Al2Ga3N2As3 (Cm), lead substitutional on aluminum (next to 2 N), 1 in 8
functional: DFT-HSE06
theoretical width of the largest electronic gap close to E_F: 0.414 eV
theoretical HOMO-LUMO energy gap ΔE_HL: 0.000 eV

V10Mn (C2/m), (100) surface, 13.7 Å film
functional: DFT-r2SCAN
DOS within ~0.2 eV of E_F: 1.303 states/eV per atom

MoNb2CN2 (P3m1), neutral molybdenum vacancy, 24-atom cell, from the pure elements
functional: MACE-MPA-0 (machine-learned potential)
defect formation enthalpy ΔH_f: 2.6 eV

aluminum nitride (F-43m), nickel substitutional on aluminum, 1 in 27
functional: DFT-r2SCAN
net spin magnetisation per cell: 3 μ_B
max. atomic spin moment m_s: 1.741 μ_B

SnAg2BeS4 (I-42m), gallium substitutional on tin, 1 in 4
functional: DFT-HSE06
theoretical width of the largest electronic gap close to E_F: 1.450 eV
theoretical HOMO-LUMO energy gap ΔE_HL: 0.000 eV

Sb2Se2Te (R-3m), Nb substituting for Sb, 1 in 14
functional: r2SCAN+rVV10
substitutional energy: -0.8 eV

Ca6S5 (C2/m), nitrogen substitutional on sulfur (site 3 of 3), 1 in 15
functional: DFT-PBEsol
substitutional energy: 2.6 eV

Al6Ni3Co2Ru (I4mm), neutral aluminum vacancy (site 2 of 3), 24-atom cell
functional: rMS-RPBEl
DOS within ~0.4 eV of E_F: 0.377 states/eV per atom
DOS spin polarization near E_F: 20.42 %
net spin magnetisation per cell: 3.227 μ_B
max. atomic spin moment m_s: 0.871 μ_B

Cu3YO4 (Pm-3n), fluorine substitutional on oxygen, 1 in 16
functional: DFT-PBEsol
DOS within ~0.4 eV of E_F: 0.388 states/eV per atom

Sn4AgCo2 (R-3m), (10-11)-oriented surface, 10.7 Å film
functional: DFT-HSE06
electron work function: 4.4 eV

AsSBr (P21/m)
functional: HSE06+D3(BJ)
theoretical width of the largest electronic gap close to E_F: 1.866 eV
theoretical HOMO-LUMO energy gap ΔE_HL: 1.866 eV
measured: AsSBr (phase not stated): optical gap 2.67 eV (absorption edge)

chalcopyrite cadmium germanium arsenide, bismuth substitutional on cadmium, 1 in 8
functional: DFT-HSE06
theoretical HOMO-LUMO energy gap ΔE_HL: 0.000 eV